DFT results

corundum (aluminium oxide), point defect Ag(i), M_tot = 1 μ_B at q = +2, M_tot = 0 μ_B at q = +1
functional: r2SCAN
remark: the same atoms are lower as another defect; from an extrapolated curve; such barriers missed their lab check, and real ones can be far lower
classical h⁺ capture barrier (CCD curve crossing, q_initial = +1): 0.01 eV

monoclinic HfO2 (P21/c), In on Hf's site next to Lu on Hf's site, net spin 0 μB at charge 0 and 1 μB at charge -1
functional: HSE06
remark: one charge is never the lowest (negative U); the carrier changes its orbital on the way; one vibration describes it poorly; the host also self-traps holes; such barriers missed their lab check, and real ones can be far lower
classical h⁺ capture barrier (CCD curve crossing, q_initial = -1): 0.43 eV

3C-carborundum (F-43m), point defect C(i), M_tot = 1 μ_B at q = +1, M_tot = 2 μ_B at q = 0
functional: HSE06
remark: the spin is unsure; from an extrapolated curve; such barriers missed their lab check, and real ones can be far lower
classical h⁺ capture barrier (CCD curve crossing, q_initial = 0): 0.78 eV

β-trisilicon tetranitride, (Va(N)–Ti(Si)) defect complex, N site with Si coordination number 3 and average bond distance 1.73 Å, supercell moment 0 μB for charge +3, 1 μB for charge +2, metastable atomic arrangement for charge +3
functional: HISS
remark: one charge is never the lowest (negative U); such barriers missed their lab check, and real ones can be far lower
classical h⁺ capture barrier (CCD curve crossing, q_initial = +2): 0.08 eV
Marcus hole-capture barrier, q = +2: 0.03 eV

beta-gallia, point defect Pd(Ga), gallium site having 6 oxygen neighbours, mean distance 2.00 Å, excess of spin-up over spin-down worth 0 μB at charge +1 and 1 μB at charge 0
functional: HSE06
remark: the host also self-traps holes; such barriers missed their lab check, and real ones can be far lower
classical h⁺ capture barrier (CCD curve crossing, q_initial = 0): 0.35 eV
Marcus hole-capture barrier, q = 0: 0.29 eV